formula	space group	case	functional	remark	result
CrFe	Pmma	-	PBEsol+DMFT	-	largest lasting magnetic moment of any d shell in the paramagnetic regime 0.368 μ_B; largest unscreened (instantaneous) d-shell local moment 2.040 μ_B; ratio of the quasiparticle effective mass to the band mass 1.476
cubic CsTlRuH6	F-43m, no. 216	-	SevenNet-l3i5 (machine-learned potential)	-	ΔEf -0.02 eV per atom
tetragonal Ba4Mg3Zn	P4/mmm, no. 123	-	PET-MAD-S 1.6 (machine-learned potential)	-	B0 18 GPa
CrVAl	I4mm	-	DFT (r2SCAN)	-	ΔEf -0.13 eV per atom
trigonal CrTi3C2N2	P3m1, no. 156	using the CrMo3C2N2 cell parameters	HISS+SOC	-	electronic DOS in a window of about ±0.2 eV centered on the Fermi energy 0.251 states/eV per atom
orthorhombic AuCu2GaTe4	Pmm2, no. 25	-	DFT (r2SCAN)	-	crystal density 6.876 g/cc; mean distance to the closest neighbouring atom 2.568 Å
ZrTaAg8	C2/m	-	hybrid DFT (HSE06)	-	cell volume per atom 17.9 Å^3/atom
orthorhombic ZrSnO4	Pmmm, no. 47	-	DFT (r2SCAN)	-	energy difference ΔE with respect to the I41md ordered configuration -26.55 meV atom⁻¹
orthorhombic Ti2SSe3	Pmm2, no. 25	-	MACE-MPA-0 (machine-learned potential)	doubtful: it includes the strain energy of another functional's geometry	ΔEf -1.05 eV per atom
orthorhombic MgHg2ZnSe4	Aem2, no. 39	-	N12	doubtful	hole conductivity effective mass (directional harmonic mean) 0.169 m_0
orthorhombic Au2CdGeSe2Te2	Fmm2, no. 42	-	DFT-LDA	-	electronic DOS in a window of about ±0.2 eV centered on the Fermi energy 0.142 states/eV per atom
monoclinic Zn2SnAs3	Cm, no. 8	-	DFT (r2SCAN)	-	a 7.056 Å; cell length b 12.30 Å; unit cell dimension c 4.090 Å; crystal density 5.439 g/cc; mean distance to the closest neighbouring atom 2.474 Å; angle β between the conventional lattice vectors a and c 125.4 deg